Calculated properties

diamond cubic silicon, Ga–Ga complex (Ga_{Si}–Ga_{Si}), charge -1, spin 1/2, about D3d symmetry, nucleus: Si with 4 Si at 2.35 to 2.36 Å, 3.75 Å from the atom with the most spin, mean of 6 alike
functional: DD-PBE0 on HSE06 geometries
remark: the isotropic part lacks core polarization
isotropic hyperfine constant a(²⁹Si): -17.2 MHz
b(²⁹Si) (A∥ = a + 2b): -3.94 MHz

3C-silicon carbide (space group F-43m), interstitial N (N_{i}), 3C polytype, charge +2, spin 1/2, about C2v symmetry, nucleus: Si with 4 C at 1.86 to 1.89 Å, 5.3 Å from the atom with the most spin, mean of 4 alike
functional: DD-PBE0 on HSE06 geometries
remark: the isotropic part lacks core polarization
isotropic hyperfine constant a(²⁹Si): -5.97 MHz
b(²⁹Si) (A∥ = a + 2b): -1.08 MHz